{"compound": "polar orthorhombic (Pca21) Hf0.5Zr0.5O2 with Ga on 3.12% of the cation sites, Sc on 3.12% of the cation sites and compensating vacancies on 1.56% of the O sites", "system": "stress-free, one quasi-random Hf15Zr15GaScO63 cell, uniform polarization reversal with the polar and spacer layers swapping roles", "method": "DFT (LDA)", "remark": "not checked against measurements", "energy of the reversed state relative to the start, with the dopants left in place [meV per formula unit]": 22.0, "spontaneous polarization (half the charge switched along c) [μC/cm²]": 51.1}
{"compound": "gas-phase reaction AsH2(NH2) → AsH2 + NH2", "method": "CCSD(T)//PBE0-D3(BJ)", "remark": "not checked against measurements", "bond dissociation enthalpy at 298 K [kJ/mol]": 263.9}
{"compound": "pristine monoclinic ZrO₂(1̄11)", "system": "top Zr atom (originally bonded to 6 O) carrying 1 acac (the surface has 1 H on its O atoms), A = 1.33 nm² per surface cell", "method": "r²SCAN+rVV10", "Bader charge of the Zr atom [e]": 2.74, "total Bader charge of the ligands [e]": -0.73, "outward displacement of the Zr atom [Å]": 0.15, "length of the Zr atom's shortest bond to the surface [Å]": 2.15, "number of the Zr atom's remaining bonds to the surface": 6}
{"compound": "the gas-phase dissociation 4-CF3C6H4NH2 → C7H5F3N (SMILES [NH]c1ccc(C(F)(F)F)cc1) + H", "system": "parent molecule: 4-(trifluoromethyl)aniline", "method": "r²SCAN-D4//ωB97X-D3(BJ)", "remark": "not checked against measurements", "bond dissociation energy at 0 K [eV]": 3.81}
{"compound": "pristine TiN(100)", "system": "reaction EtSH → SEt* + H* (by S-H scission, with the H going to the surface's N; EtSH = ethanethiol), slab cell with a surface area of 1.16 nm²", "method": "r²SCAN+rVV10", "length of the new H-N bond in the product [Å]": 1.05}
{"compound": "low quartz (silicon(IV) oxide)", "system": "interstitial Au atom, charge 0, spin 1/2, about C1 symmetry, nucleus: O with 2 Si at 1.62 to 1.63 Å, 3.07 Å from the atom with the most spin", "method": "DFT-HSE06", "remark": "this charge is never the stable one", "net p spin on the atom (in its PAW sphere) [electrons]": 0.005}
{"compound": "single H-for-Al substitution 2.5 Å under the mixed Al–Sc termination of Al₃Sc(111)", "system": "H sits at the side of the vacancy, whose formation is included", "method": "rev-vdW-DF2", "remark": "metastable, as the impurity lies lower away from the site", "height of H above the clean surface's top atoms [Å]": -2.16, "displacement of H from the lattice site [Å]": 1.46, "distance from H to the nearest Al [Å]": 1.78, "distance from H to the nearest Sc [Å]": 2.02, "Bader charge of H [e]": -0.79, "largest displacement of a host atom [Å]": 0.29}
{"compound": "SiH₃SiH₂(ads) on Mo₅Si₃(110) with Si termination", "method": "r²SCAN+rVV10//rev-vdW-DF2", "remark": "the same calculation in rev-vdW-DF2 missed its lab check", "formation energy (against SiH4(g) and H2(g)) [eV]": -1.46}
{"compound": "β-ZrF₄ (100) surface", "system": "reaction ZrBr* + F* + SiBr4(g) → ZrBr2* + SiFBr3(g) at a top Zr atom (originally bonded to 6 F), A = 1.54 nm² per surface cell", "method": "ωB97M-V//r²SCAN+rVV10", "remark": "not checked against measurements; a state may be metastable", "reaction energy of the ligand's uptake [eV]": -0.21}
{"compound": "removal of SH from gaseous SiH₂(SH) to leave SiH₂", "method": "PBE0-D3(BJ)//ωB97X-D3(BJ)", "remark": "not checked against measurements", "bond dissociation energy at 0 K [eV]": 3.06}
{"compound": "Sc-substituted wurtzite GaN (16.7% cation-site substitution)", "system": "(0001) film, +2% epitaxial strain, one Ga₄₀Sc₈N₄₈ SQS supercell", "method": "DFT-r2SCAN", "remark": "not checked against measurements", "electromechanical coupling kt² [%]": 7.8}
{"compound": "low-density amorphous InGaZnO₄ (5.53 g/cm³)", "system": "O atom (of a hydroxyl; neighbours Ga at 1.91 Å (which has 4 O), Zn at 2.01 Å (4 O), In at 2.41 Å (6 O); H at 0.996 Å; 1.0 Å from the defect) at interstitial H (charge +1; as a hydroxyl; nearest metals Zn at 2.4 Å, Ga at 2.5 Å, Ga at 2.5 Å, In at 2.6 Å and In at 3.0 Å)", "method": "DFT-r2SCAN", "remark": "not checked against measurements; a learned potential made the glass; without the cell's charged background, about 0.2 eV higher per unit of positive charge; with the core hole its sign may differ", "initial-state O 1s binding-energy shift (relative to its element's mean in the defect-free film) [eV]": 1.19, "initial-state O 1s binding-energy shift (relative to the same atom without the defect) [eV]": 1.17}
{"compound": "N on the O sublattice at the 180° domain boundary on (010) in polar orthorhombic Hf₀.₅Zr₀.₅O₂ (Pca2_1, No. 29)", "system": "with the tetragonal pattern kept and the polar layers in register, cations ordered in planes that alternate along c, at -2% biaxial strain across the polar axis, charge -1, defect at (0.25, 0.75, 0.25) of the non-polar parent's cell, 3-fold O site, one defect per 53 Å² of wall, wall moving with oxygen staying in its cation tetrahedron", "method": "PBEsol on r²SCAN+rVV10 geometries", "remark": "not checked against measurements", "barrier for the same area of wall without the defect [eV]": 0.130}
{"compound": "two-layer HfSe₂ with antiparallel alignment and atomic planes ordered AbC AcB from bottom to top", "system": "in-plane lattice strained +4% along both axes, site letters run upward, cations lowercase and anions uppercase", "method": "r²SCAN+rVV10", "remark": "not checked against measurements", "valence band maximum relative to the vacuum above (at Γ) [eV]": -6.215, "share of the valence band maximum on layer 1 from the bottom [%]": 65, "share of the valence band maximum on layer 2 from the bottom [%]": 35, "conduction band minimum relative to the vacuum above (at M) [eV]": -4.873, "share of the conduction band minimum on layer 1 from the bottom [%]": 28, "share of the conduction band minimum on layer 2 from the bottom [%]": 72}
{"compound": "gas-phase dissociative electron attachment e⁻ + SiH3(SMe) → SiH2(SMe) + H⁻", "method": "PBE0-D3(BJ)//ωB97X-D3(BJ)", "remark": "not checked against measurements", "thermochemical threshold energy at 0 K [eV]": 3.00}
{"compound": "bare β-Si3N4(10-10)", "system": "etch step *NH + HBr(g) → Br (on 1 Si) + *NH-H (HBr splitting its H-Br bond; once the site has reacted with 1 HBr), 1.32 nm² cell", "method": "r²SCAN+rVV10", "remark": "charges from the smooth valence density", "total Bader charge of the atoms that came from the gas (at the transition state) [e]": 0.05}
{"compound": "a free-standing (201) film of 3 cation layers cut from antipolar orthorhombic (Pbca) HfO2", "system": "indexed on a 10.0 × 5.2 × 5.0 Å cell, bare", "method": "r²SCAN+rVV10", "remark": "not checked against measurements; the film left that phase as it relaxed, and what it became depends on the search", "excess energy per surface area (mean of both faces, relative to the crystal) [J/m²]": 1.790, "energy relative to the bulk monoclinic (P21/c) phase [meV per cation]": 1401.3, "magnitude of the difference between its faces' vacuum levels [eV]": 0.00}
{"compound": "gaseous CuCp(CNMe)⁻", "system": "doublet, anion of: (cyclopentadienyl)(methyl isocyanide)copper", "method": "ωB97X-D3(BJ)", "remark": "the ion is at best metastable", "shortest Cu-C distance (center to ligand) [Å]": 1.868, "longest Cu-C distance (center to ligand) [Å]": 2.873, "C-Cu-Cp angle [degrees]": 155}
{"compound": "bare ZrN(100)", "method": "r²SCAN+rVV10", "work function [eV]": 2.30}
{"compound": "In-Ga-Zn oxide (amorphous, 1:1:4 metal atomic ratio)", "system": "Zn atom (bonded to 3 O; to 4 O without the defect; 2.00 Å from the defect) at an O vacancy (charge 0; the missing O was bonded to 4 Zn; nearest metals Zn at 1.7 Å, Zn at 1.8 Å, Zn at 2.0 Å, Zn at 2.1 Å and Zn at 2.8 Å)", "method": "DFT-r2SCAN", "remark": "such values missed their lab check; a learned potential made the glass", "quadrupole coupling C_Q of ⁶⁷Zn [MHz]": 22.7, "field-gradient asymmetry η": 0.51}
{"compound": "pristine RuAl(110)", "system": "C atom (bonded to 2 F and C, and to Ru of the surface; one of 2 alike) of intact adsorbed hexafluorobutadiene, adsorbed at an areal density of 1.00/nm²", "method": "r²SCAN ΔSCF on r²SCAN+rVV10 geometries", "remark": "its lab check passed, but had no case like this; at best metastable, as a reacted form is lower", "core-level C 1s binding energy (from the Fermi level, calibrated to one measured line) [eV]": 287.68}
{"compound": "columbium", "space_group": "Im3̄m", "system": "90° (pure edge) dislocation with a ⟨100⟩-type Burgers vector, Burgers vector b = ⟨100⟩, line direction ξ = ⟨011⟩, glide on (011), dipole supercell, d_core–core = 21 Å", "method": "r²SCAN on PBEsol geometries", "remark": "not checked against measurements", "line energy (core and elastic parts) [eV/Å]": 1.168}
{"compound": "vacancy-compensated Ca-doped Pca2₁ HfO₂, Ca on 3.12% of cation sites and vacancies on 1.56% of O sites", "system": "ε = -1% (biaxial), (111) film, Hf₃₁CaO₆₃ SQS supercell, uniform P reversal, spacer and polar layers trading places", "method": "DFT-PBEsol", "remark": "the same calculation in r2SCAN+rVV10 missed its lab check; real films switch at far lower fields", "intrinsic coercive field from the path's steepest slope (forward) [MV/cm]": 13.7, "intrinsic coercive field from the path's steepest slope (backward) [MV/cm]": 12.0}
{"compound": "In-Ga-Zn oxide (amorphous, 4:2:3 metal atomic ratio)", "system": "In atom (bonded to 4 O; to 5 O without the defect; 3.74 Å from the defect) at an O vacancy (charge +2; the missing O was bonded to 2 In, 1 Ga and 1 Zn; nearest metals Zn at 2.0 Å, In at 2.3 Å, In at 2.4 Å, Ga at 2.5 Å and Ga at 2.7 Å)", "method": "DFT-r2SCAN", "remark": "not checked against measurements; a learned potential made the glass; without the cell's charged background, about 0.2 eV higher per unit of positive charge; with the core hole its sign may differ", "initial-state In 1s binding-energy shift (relative to its element's mean in the defect-free film) [eV]": 0.63, "initial-state In 1s binding-energy shift (relative to the same atom without the defect) [eV]": -0.01}
{"compound": "the second transition state in the aqueous oxidation of the Si-Si bond of SiH(OH)-Si on an edge of a ten-atom cage cut from silicon and capped with H, as on a (100) face (a cluster model of silicon) by HO2⁻", "system": "3 further explicit waters, etchant at 1 mol/L, multistep oxidation; at this point: Si-O forms, Si-Si breaks, O-O breaks and H transfer", "method": "ωB97M-V/SMD//B3LYP-D4", "Si-Si Wiberg bond order (bond to the leaving group)": 0.64, "intrinsic atomic orbital charge on the central Si [e]": 0.96, "intrinsic atomic orbital charge on the leaving Si [e]": -0.04}
{"compound": "diamond cubic elemental silicon", "space_group": "Fd3̄m", "system": "substitutional Se impurity next to a substitutional As impurity, charge +1, atom: Se with 3 Si at 2.39 Å, part of the defect", "method": "r²SCAN ΔSCF", "remark": "such values missed their lab check, which had only other elements; one k-point can split like atoms by about 0.3 eV", "initial-state part of the Se 3d shift (relative to Se on Si's site at charge 0) [eV]": -0.19}
{"compound": "single interstitial Ir atom in a-NbN", "system": "initial guess: largest voids, structure relaxed, mean across sites", "method": "PBEsol on r²SCAN geometries", "remark": "not checked against measurements; a learned potential made the glass; the glass settled further at some sites", "solution energy (against bulk Ir) [eV]": 0.57}
{"compound": "reaction Ir(C2H4)(Cp)* → Ir(Cp)* + C2H4* on Al/Ir-terminated IrAl(110)", "method": "harmonic transition-state theory on rev-vdW-DF2", "remark": "this method missed its lab check on barriers", "log10 of the forward rate constant in s⁻¹ (200 °C)": 0.8, "log10 of the forward rate constant in s⁻¹ (300 °C)": 3.2, "log10 of the forward rate constant in s⁻¹ (400 °C)": 4.9, "log10 of the backward rate constant in s⁻¹ (300 °C, per site at unit coverages)": -1.8}
{"compound": "the aqueous cleavage of the Al-O bond of AlF2(H2O)-OAl(OH)2(H2O) (a cluster model of Al2O3) by F⁻", "system": "3 further explicit waters, etchant at 1 mol/L, a path on which the metal first binds the new group", "method": "ωB97M-V/C-PCM//B3LYP-D4", "remark": "this method missed its lab check; the metal has fewer neighbors than in many solids, so may react far more easily than its film; the metal may hold too few waters; ωB97M-V's barriers on metals are below measured ones; forms with a further bridge, which can be much lower, were left out", "Gibbs energy barrier at 25 °C (largest rise from the reactants or any minimum reached first) [kJ/mol]": 38.6, "log10 of the Eyring rate per bond in s⁻¹ (25 °C, 1 mol/L of etchant)": 6.0}
{"compound": "In-Ga-Zn oxide (amorphous, 3:2:1 metal atomic ratio)", "system": "In atom (neighbours O at 2.06, 2.09, 2.19, 2.21 and 2.23 Å; H at 2.01 Å; nearest metal In at 3.13 Å; 2.01 Å from the defect) at interstitial H (charge 0; as H on metal; nearest metals Ga at 1.8 Å, In at 2.0 Å, Zn at 2.4 Å, In at 2.5 Å and Ga at 2.8 Å)", "method": "HSE06 on r²SCAN geometries", "remark": "a learned potential made the glass; the structure isn't a minimum in HSE06; this method's Ga and In couplings were 30 to 70% too small in two measured radicals; the isotropic part lacks core polarization; this form is never the stable one in HSE06", "isotropic ¹¹⁵In hyperfine coupling [MHz]": -165, "principal ¹¹⁵In hyperfine value (smallest in size) [MHz]": -153, "principal ¹¹⁵In hyperfine value (middle in size) [MHz]": -171, "principal ¹¹⁵In hyperfine value (largest in size) [MHz]": -172}
{"compound": "clean wz-ZnO(101̄0) surface", "system": "surface Zn atom (bonded to 3 O, and to O of the adsorbate; 0.1 Å above the adsorbate-free surface's top heavy atom; one of 2 alike) beside the adsorbed product of the step MoO2Cl* → MoO2* + Cl* (earlier: MoO2Cl2 dissociates at its bond to Cl), adsorbed at an areal density of 0.75/nm²", "method": "r²SCAN on r²SCAN+rVV10 geometries", "remark": "the product may have lower forms", "Bader charge of Zn (ground state) [e]": 1.30, "Bader charge of Zn (with the core hole, counting its charge) [e]": 1.89}
{"compound": "aluminium", "space_group": "Fm3̄m", "system": "Ti_Al + H_i defect complex, separated by 1.79 Å, 4 host atoms adjacent to both, 5 Al around H, 108-site supercell", "method": "DFT-r2SCAN", "remark": "not checked against measurements", "binding energy (positive if they attract) [eV]": 0.328}